Simulation summary

TiWTa₂Ge₄Si₄ [C222] by DFT (r2SCAN) → average bond length from W to its 14 closest atoms 2.908 Å